Simulation summary

formula & case & functional & remark & log10 of the desorption rate constant in s⁻¹ (200 °C) & log10 of the desorption rate constant in s⁻¹ (300 °C) & log10 of the desorption rate constant in s⁻¹ (400 °C) \\
\hline
CO* on Ir(111) & - & detailed balance with unit sticking on r2SCAN+rVV10//rev-vdW-DF2 & the same calculation in rev-vdW-DF2 missed its lab check on binding energies & -9.2 & -4.8 & -1.8 \\
MoI$_4$(ads) on the mixed Mo–Si termination of tetragonal MoSi$_2$(110) & - & detailed balance with unit sticking on optB88-vdW//rev-vdW-DF2 & the same calculation in rev-vdW-DF2 missed its lab check on binding energies & -42.9 & -32.2 & -24.6 \\
SiO(ads) on Al$_3$Ti(110) with Al termination & - & detailed balance with unit sticking on rev-vdW-DF2 & this method missed its lab check on binding energies; some starts fell apart, so it may be short-lived & -10.1 & -5.5 & -2.2 \\
Co(iPr-amd)2 adsorbed on Si-terminated CoSi2(111) & iPr-amd: N,N'-diisopropylacetamidinate & detailed balance with unit sticking on rev-vdW-DF2 & this method missed its lab check on binding energies & -4.9 & -0.1 & 3.2 \\
adsorbed AlCl3 on Al/Sc-terminated Al3Sc(111) & - & detailed balance with unit sticking on RPBE//rev-vdW-DF2 & the same calculation in rev-vdW-DF2 missed its lab check on binding energies & 7.0 & 8.4 & 9.5 \\
AlH(CH$_3$)Br(ads) on Al$_3$Ta(110) with Al termination & - & detailed balance with unit sticking on rev-vdW-DF2 & this method missed its lab check on binding energies & -3.5 & 0.1 & 2.7 \\
C$_2$H$_2$* on Ru(10$\bar{1}$5) & - & detailed balance with unit sticking on optB88-vdW//rev-vdW-DF2 & the same calculation in rev-vdW-DF2 missed its lab check on binding energies & -16.2 & -10.5 & -6.4 \\
SiHBr3 adsorbed on Si-terminated Mo3Si(110) & - & detailed balance with unit sticking on r2SCAN+rVV10//rev-vdW-DF2 & the same calculation in rev-vdW-DF2 missed its lab check on binding energies; some starts fell apart, so it may be short-lived & 10.5 & 11.5 & 12.2 \\
C2H6 adsorbed on Si/Ti-terminated C54-TiSi2(131) (axes a < b < c) & - & detailed balance with unit sticking on rev-vdW-DF2 & this method missed its lab check on binding energies & 9.2 & 10.1 & 10.8 \\
SiF$_2$ adsorbed at the Ru/Si-terminated (110) face of CsCl-type RuSi & - & detailed balance with unit sticking on rev-vdW-DF2 & this method missed its lab check on binding energies & -7.1 & -3.0 & -0.1 \\
SiI2 adsorbed on Si-terminated PtSi(011) (axes b < a < c) & - & detailed balance with unit sticking on r2SCAN+rVV10//rev-vdW-DF2 & the same calculation in rev-vdW-DF2 missed its lab check on binding energies & -9.5 & -4.8 & -1.6 \\
SiCl$_3$CH$_2$CHCH$_2$ adsorbed at the Si-terminated (011) face of MnP-structured RhSi, with axes b < a < c & - & detailed balance with unit sticking on optB88-vdW//rev-vdW-DF2 & the same calculation in rev-vdW-DF2 missed its lab check on binding energies & 6.7 & 8.9 & 10.4 \\
AlH3 adsorbed on Al/Co-terminated CoAl(110) & - & detailed balance with unit sticking on RPBE//rev-vdW-DF2 & the same calculation in rev-vdW-DF2 missed its lab check on binding energies & -16.6 & -11.0 & -7.1 \\
adsorbed cyclo[CH$_2$CH$_2$CH$_2$CHCH] on the Ni-terminated δ-Ni$_2$Si(100) surface (axes b < a < c) & - & detailed balance with unit sticking on r2SCAN+rVV10//rev-vdW-DF2 & the same calculation in rev-vdW-DF2 missed its lab check on binding energies & -0.9 & 2.3 & 4.5 \\
cyclo[CH$_2$CH$_2$CH$_2$CH$_2$CHCH]* on Mo(321) & - & detailed balance with unit sticking on rev-vdW-DF2 & this method missed its lab check on binding energies & -3.1 & 0.5 & 3.0 \\
Al(N(CH$_3$)$_2$)F$_2$* on Al/Rh-terminated RhAl(110) & - & detailed balance with unit sticking on optB88-vdW//rev-vdW-DF2 & the same calculation in rev-vdW-DF2 missed its lab check on binding energies & -7.7 & -3.2 & 0.0 \\
SiF$_2$(ads) on TaSi$_2$(10$\bar{1}$2) with Si termination & - & detailed balance with unit sticking on r2SCAN+rVV10//rev-vdW-DF2 & the same calculation in rev-vdW-DF2 missed its lab check on binding energies & -5.1 & -1.4 & 1.2 \\
CF$_3$CHO* on Rh(111) & - & detailed balance with unit sticking on rev-vdW-DF2 & this method missed its lab check on binding energies & 5.6 & 7.7 & 9.2 \\
SiI$_2$ adsorbed on Si-terminated t-WSi$_2$(112) & - & detailed balance with unit sticking on optB88-vdW//rev-vdW-DF2 & the same calculation in rev-vdW-DF2 missed its lab check on binding energies; a pose with a barely broken bond is lower; some starts fell apart, so it may be short-lived & -7.5 & -3.1 & -0.1 \\
O$_3$* on Pt(111) & - & detailed balance with unit sticking on optB88-vdW//rev-vdW-DF2 & the same calculation in rev-vdW-DF2 missed its lab check on binding energies & -3.4 & 0.1 & 2.5 \\
surface-bound SiBrCl$_3$ on (210)-oriented HfSi (silicon termination, axial lengths b < c < a) & - & detailed balance with unit sticking on r2SCAN+rVV10//rev-vdW-DF2 & the same calculation in rev-vdW-DF2 missed its lab check on binding energies & 8.9 & 10.2 & 11.0 \\
SiBr2Cl2 adsorbed on Si-terminated TiSi(210) (axes b < c < a) & - & detailed balance with unit sticking on r2SCAN+rVV10//rev-vdW-DF2 & the same calculation in rev-vdW-DF2 missed its lab check on binding energies & 9.9 & 11.1 & 11.8 \\
tmeda adsorbed on Ni(111) & tmeda: tetramethylethylenediamine & detailed balance with unit sticking on r2SCAN+rVV10//rev-vdW-DF2 & the same calculation in rev-vdW-DF2 missed its lab check on binding energies & -0.4 & 3.0 & 5.3 \\
adsorbed Zn atom on Cu(111) & - & detailed balance with unit sticking on RPBE//rev-vdW-DF2 & the same calculation in rev-vdW-DF2 missed its lab check on binding energies & 6.8 & 8.0 & 8.8 \\